Calculated properties

We ran transition-state theory on optB88-vdW//r2SCAN+rVV10 on TaCl5 adsorbed on a full inhibitor layer of (dimethylamino)trimethylsilane (bound by SiMe3(NMe2) → SiC5H14N* + ½ H2; 2.0 per nm²), less one molecule per cell, on bare tungsten(110) (A = 1.48 nm² per cell) (remark: not checked against measurements; with estimated vibrations) and found that its Arrhenius activation energy of molecular desorption (400 °C) is 4.48 eV, its log10 of the rate constant of molecular desorption in s⁻¹ (250 °C) is -25.3, its log10 of the rate constant of molecular desorption in s⁻¹ (400 °C) is -15.7 and its log10 of the rate constant of molecular desorption in s⁻¹ (550 °C) is -9.6. We ran GGA-PBEsol on rutile TiO₂ with 2 Al_Ti and 1 V_O per 16-f.u. cell (lowest arrangement found, (101) film at 0% biaxial strain, space group Cm, the ideal rutile cell's axes, single domain at 0 K and fixed strain) (remark: the same calculation in r2SCAN+rVV10 missed its lab check; functionals give different space groups; for one orientation of the dopants; seems to include a switch that may be irreversible; the cell is polar, so this may be a frozen ferroelectric's response; r2SCAN+rVV10 missed a lab check of how strain shifts anatase's soft mode; undoped rutile TiO2 comes out much too soft) and found that its polarization induced by 1 MV/cm (normal to the film, in the softer sense) is 30.52 μC/cm² and its energy density stored at 1 MV/cm (normal to the film, in the softer sense) is 4.51 J/cm³. We ran r2SCAN+rVV10 on a single Rh adatom at an A step (with a square microfacet), with Mg in every second site of its edge, of Rh(111) (remark: this method missed its lab check on metal adatoms; the adatom is metastable, as it's lower once it enters or rearranges the surface; the slab's magnetism may be an artefact; the added element's arrangement is assumed) and found that its adsorption energy at the step's foot, from the free atom (negative if bound) is -5.352 eV. When the ionizing collision of an electron with a free AlH₃(OH₂) molecule producing AlH₂(OH₂) + H⁺ + 2e is calculated with PBE0-D3(BJ)//ωB97X-D3(BJ) (remark: not checked against measurements), the thermochemical threshold energy at 0 K is 17.14 eV. When the reaction O-SiH(NMe2)2* + H2O → O-SiH(NMe2)(OH)* + HNMe2 (co-reactant's ligand exchange; following O-H* + SiH(NMe2)3 → O-SiH(NMe2)2* + HNMe2; the grafted Si is bonded to one O of the surface) on silanol-terminated SiO₂(101) in the α-cristobalite structure, αOH = 4.9 OH/nm² (single silanols only) (A = 1.63 nm² per surface cell) is calculated with r2SCAN+rVV10 (remark: this method missed its lab check on barriers; a higher saddle may lie on the way), the activation barrier (from the adsorbed state) is 0.84 eV and the transition-state energy (relative to the separated reactants) is 0.04 eV. When the reaction B-O + HCl → B-Cl + H-O of one molecule with one B-O bond in B- and P-doped silica glass with B:P:Si = 3:2:14 (simulated as Si₂₈B₆P₄O₇₅) (single representative site, bond length 1.35 Å, bond angle 142° at the leaving O, nearest neighbors 3 O for the attacked B and 1 B and 1 Si for the leaving O) is calculated with PBE0-D3(BJ) on r2SCAN+rVV10 geometries (remark: not checked against measurements; the glass is a bond-switching model), the energy of the molecule beside the bond before it reacts (relative to the free gas and the empty glass) is -0.13 eV. When the gas-phase DEA reaction ZrCl₃(OSiH₃) + e⁻ → ZrCl₂(OSiH₃) + Cl⁻ is calculated with CCSD(T)//ωB97X-D3(BJ) (remark: not checked against measurements), the thermochemical threshold energy at 0 K is 1.46 eV. When a Ga atom (bonded to 4 O; 3.91 Å from the defect) at interstitial H (charge -1; as a hydroxyl; nearest metals Ga at 2.4 Å, In at 2.5 Å, Ga at 3.0 Å, In at 3.3 Å and Ga at 3.3 Å) in a-In–Ga–Zn–O with cation ratio In:Ga:Zn = 1:2:1 is calculated with LAK on r2SCAN geometries (remark: such values missed their lab check; a learned potential made the glass; metals trap two of the electrons, and in HSE06 such forms are almost never as stable as charge +1; includes a lasting rearrangement of the glass; the sign means little, as η is near 1), the quadrupole coupling C_Q of ⁷¹Ga is 14.8 MHz. We ran HSE06 (partly with r2SCAN force constants) + T-matrix and Boltzmann transport on an Al-for-Ga substitution in beta-gallium sesquioxide (tetrahedral Ga site, neutral charge state, directionally averaged) (remark: the same calculation in r2SCAN missed its lab check) and found that its threshold defect concentration (lowering the lattice thermal conductivity at 300 K by 10%) is 3.4e+20 cm⁻³. We ran a mean-field microkinetic model on optB88-vdW//rev-vdW-DF2 (worse than guessing on published processes) on thermal ALD of PtSi on Si-terminated PtSi(011) (axes b < a < c) from Pt(CH3)3Cp, then SiH3N(CH3)2 (doses: 10 Pa for 2 s then 100 Pa for 10 s, with 5 s purges) (remark: this model missed its lab check; the model has no sink for the precursor's carbon, so any that stays limits growth; saturation is unsure, as dense layers rebuild the surface; no growth of PtSi, with solid C favoured; that may be false, as this functional puts deposition too far uphill; not yet steady) and found that its net Pt growth per cycle (300 °C) is 0.0081 atoms/nm², its net Si growth per cycle (300 °C) is 0.0081 atoms/nm², its net Pt growth per cycle (400 °C) is 0.0071 atoms/nm² and its net Si growth per cycle (400 °C) is 0.0071 atoms/nm². When the gas-phase dissociative electron attachment e⁻ + GeH3(NHMe) → GeH2(NHMe)⁻ + H is calculated with ωB97M-V//ωB97X-D3(BJ) (remark: not checked against measurements), the thermochemical threshold energy at 0 K is 1.89 eV. When the dissociation of adsorbed CCHCHCHCCHO into adsorbed CCCHCHCCHO and H on Mo(111) is calculated with optB88-vdW//rev-vdW-DF2 (remark: not checked against measurements), the reaction energy (each species adsorbed separately) is -0.62 eV. When a free-standing (0001) film of 8 cation layers cut from α (corundum, R-3c) Al2O3 (indexed on a 4.8 × 4.8 × 13.0 Å cell, at -2% biaxial strain, bare) is calculated with r2SCAN+rVV10 (remark: not checked against measurements), the surface energy (mean of both faces, relative to the equally strained crystal) is 2.42 J/m2, the energy relative to the bulk α (corundum, R-3c) phase without strain is 388.8 meV per cation, the energy of the equally strained crystal that it was cut from relative to the bulk α (corundum, R-3c) phase without strain is 33.7 meV per cation and the magnitude of the difference between its faces' vacuum levels is 0.00 eV. We ran r2SCAN-D4//ωB97X-D3(BJ) on the gas-phase dissociative electron attachment e⁻ + ZnEt2(OMe2) → ZnEt(OMe2)⁻ (as loosely held pieces) + C2H5 (remark: not checked against measurements) and found that its thermochemical threshold energy at 0 K is 1.96 eV. We ran G₀W₀@r2SCAN + r2SCAN relaxation energies on interstitial P in Si2ON2 (space group Cmc21) (remark: a lower state may be missing; an unsure finite-size correction; the host's gap may be too narrow; not converged with the cell's size; not checked against measurements) and found that its transition level above valence band (+3/+2) is 1.16 eV, its transition level above valence band (+2/+1) is 2.14 eV and its transition level above valence band (-1/-3) is 6.33 eV. When a C atom (in CH3In; bonded to 3 H and In) of reacted InMe3 (split into CH3In (on Ru) and 2 × CH3 (on Ru)) on clean (0001) surface of ruthenium (adsorbed at an areal density of 0.99/nm²) is calculated with r2SCAN ΔSCF on r2SCAN+rVV10 geometries (remark: its lab check passed, but had no case like this; other products may be lower; the hole is probably overscreened in this small cell; a charge-transfer final state, so the main line may lie higher), the core-level C 1s binding energy (from the Fermi level, calibrated to one measured line) is 283.70 eV. We ran HSE on a vacancy of Ge in diamond-cubic Ge (space group Fd-3m) (net spin 1 μB at charge -3 and 0 μB at charge -4) (remark: such energies were too low in their lab check) and found that its vertical photoionization energy (electron release from charge -4) is 0.11 eV and its vertical emission energy if radiative (hole capture at charge -4) is 0.68 eV. We ran r2SCAN with half a core hole on an O atom (neighbours Ga at 1.89 Å (which has 5 O), Zn at 1.93 Å (4 O), Zn at 1.95 Å (4 O), Zn at 2.20 Å (5 O)) in low-density non-crystalline InGaZnO₄ (mass density 5.53 g/cm³) (quenched, defect-free, sample ID 3, 1 eV broadening applied, energy calibrant: measured ZnO peak) (remark: such values missed their lab check; a learned potential made the glass) and found that its onset of the O K-edge absorption (where the cross-section reaches 0.25 Mb) is 532.87 eV, its centroid of the O K-edge absorption (over 528 to 548 eV) is 539.22 eV, its peak energy of the O K-edge absorption (1st of 3 peaks) is 534.9 eV, its peak energy of the O K-edge absorption (2nd of 3 peaks) is 542.1 eV and its peak energy of the O K-edge absorption (3rd of 3 peaks) is 545.2 eV. When the reaction RuCp2 → C10H9Ru* + H* (by C-H scission; RuCp2 = bis(cyclopentadienyl)ruthenium) on bare platinum(111) (1.07 nm² slab cell, gas phase at 10 Pa) is calculated with transition-state theory on r2SCAN+rVV10 (remark: this method missed its lab check on sticking probabilities; a higher saddle may lie on the way; assumes that the H is carried off; crowded by its periodic images; its electronic state is in doubt; the adsorbed molecule has a nearly broken bond; with estimated vibrations), the log10 of the net rate per site in s⁻¹, ignoring competing reactions (150 °C) is 4.1, the log10 of the net rate per site in s⁻¹, ignoring competing reactions (250 °C) is 4.2, the log10 of the net rate per site in s⁻¹, ignoring competing reactions (350 °C) is 4.1 and the log10 of the net rate per site in s⁻¹, ignoring competing reactions (450 °C) is 4.1. When the model's 24 O atoms bonded to two Zr and one Hf in the orthorhombic Hf0.5Zr0.5O2 in a stack of o-Hf₀.₅Zr₀.₅O₂ layer with TiN(111) contacts on both sides and a surplus of 5.6 O atoms per nm² is calculated with PBEsol on r2SCAN geometries (remark: atoms' shifts narrowly missed their lab check; one small model of the interface; the oxide has a head-to-head domain wall; the shift's zero is unsure by a few tenths of an eV), the mean initial-state O 1s binding-energy shift (relative to the mean line 3 to 5.5 Å from the metal in the orthorhombic Hf0.5Zr0.5O2) is -0.43 eV, the lowest initial-state O 1s binding-energy shift (relative to the mean line 3 to 5.5 Å from the metal in the orthorhombic Hf0.5Zr0.5O2) is -0.66 eV and the highest initial-state O 1s binding-energy shift (relative to the mean line 3 to 5.5 Å from the metal in the orthorhombic Hf0.5Zr0.5O2) is -0.32 eV. We ran BEEF-vdW on rescaled rev-vdW-DF2 geometries on Ga_Rh in RhSi(011) (structure type MnP, Si termination, depth 0.8 Å) (crystal axes b, a, c in order of increasing length) (remark: the same calculation in rev-vdW-DF2 missed its lab check on pure metals; reference state: a whole plane shifted sideways, so it may depend on the slab's size) and found that its segregation energy (from the like site 3.3 Å deep, negative if this site is favored) is -0.54 eV. We ran ωB97X-D3(BJ) on gaseous WOCl4(AsH3)⁺ (doublet, in loosely held pieces, cation of: (arsine)tetrachlorooxotungsten) (remark: DFT may falsely share the charge between the ion's pieces) and found that its lowest Hirshfeld spin population on one Cl atom is 0.01 and its highest Hirshfeld spin population on one Cl atom is 0.23. We ran HSE06-D3//r2SCAN+rVV10 on AlCl₃ on InP(100)(2×2) terminated by P dimers carrying one H per dimer (0.72 intact molecules per nm²) (remark: not checked against measurements; counts from the monomer, though the vapour can be largely dimers) and found that its adsorption energy (negative if bound) is -2.08 eV. When the aqueous equilibrium [Al(H2O)6]³⁺ + C2H6O2 ⇌ [Al(C2H6O2)(H2O)5]³⁺ + H2O (ligand, in any protonation state: ethylene glycol) is calculated with PBE0-D3(BJ)/SMD//B3LYP-D4 with 12 explicit outer waters (remark: the same calculation in ωB97M-V/SMD missed its lab check; the method's mean absolute error on like measurements is 2.2 log units), the log10 of the binding constant at 25 °C is -1.3. We ran LAK + defect scattering theory on a Cu-for-Mo substitution in Mo₃Al (space group Pm3̄n) (remark: not checked against measurements) and found that its residual resistivity in the dilute limit is 49.7 μΩ cm per at.%. When the surface vacancy on fcc Al(311) (supercell enlarged to 132 sites, unreconstructed) is calculated with r²SCAN (remark: this method missed its lab check on pure metals' adatoms), the migration barrier (along [0-11]) is 0.53 eV and the migration barrier (across [0-11]) is 0.82 eV. When a (111) slab in vacuum with 4 cation layers cut from bulk rhombohedral HfO₂ (space group R3) (surfaces labeled by the direction of P in the as-cut film, nothing adsorbed, axes of the 5.1 × 5.1 × 5.1 Å cell) is calculated with HSE06 on r2SCAN+rVV10 geometries (remark: not checked against measurements; the film left that phase as it relaxed, and what it became depends on the search; the k-mesh can miss a band edge), the ionisation energy (polarization's positive face) is 6.08 eV, the ionisation energy (polarization's negative face) is 7.99 eV, the electron affinity (polarization's positive face) is 1.79 eV, the electron affinity (polarization's negative face) is 3.70 eV and the calculated band gap (counting any surface states) is 4.29 eV. We ran r2SCAN+rVV10//rev-vdW-DF2 on Br atom adsorbed on the Al-terminated Al₃Ta(110) surface (remark: the same calculation in rev-vdW-DF2 missed its lab check) and found that its adsorption energy (negative if bound) is -3.46 eV and its formation energy (against HBr(g) and H2(g)) is -1.77 eV. We ran PBE0-D3(BJ)//ωB97X-D3(BJ) on the gas-phase dissociative ionization e⁻ + SeH(OEt) → Se(OEt) + H⁺ + 2 e⁻ (remark: not checked against measurements) and found that its thermochemical threshold energy at 0 K is 16.51 eV. We ran r²SCAN on Al on Zr's site in monoclinic ZrO2 (space group P21/c) (charge -1) and found that its Bader charge of Zr (mean over 2 atoms 3.4 Å from the defect's centre) is 2.66 e, its Bader charge of O (one atom 3.5 Å from the defect's centre) is -1.30 e, its Bader charge of Zr (mean over 2 atoms 3.6 Å from the defect's centre) is 2.66 e, its Bader charge of O (one atom 3.7 Å from the defect's centre) is -1.29 e and its Bader charge of Zr (one atom 3.8 Å from the defect's centre) is 2.65 e. When an isolated Co adatom on Cl-passivated Si(111) with one Cl per top-layer Si atom is calculated with r2SCAN+rVV10 (remark: the adatom is metastable, as it's lower once it enters or rearranges the surface; it lies within the top layers, so is no ordinary adatom; may depend on the cell and k-mesh), the distance to the nearest Si atom (at its lowest site) is 2.27 Å, the height above the clean surface's outermost atom (at its lowest site) is -2.73 Å, the Bader charge (at its lowest site) is -0.27 e and the magnitude of its Hirshfeld spin moment (at its lowest site) is 0.58 μB. We ran RPBE//r2SCAN+rVV10 on the ligand transfer F* + SiCl2(CH3)2 → Cl* + SiFCl(CH3)2, which hands Cl to a top Al atom (originally bonded to 5 F) on a-AlF₃ (surface area of 1.39 nm² per cell) (remark: not checked against measurements; one site of one small amorphous model) and found that its adsorption energy before reaction (negative if bound) is -0.20 eV, its reaction energy (from the separated reactants to the separated products) is -0.08 eV, its reaction energy (from the separated reactants to the adsorbed products, before desorption) is 0.36 eV and its desorption energy of the gaseous product is -0.44 eV.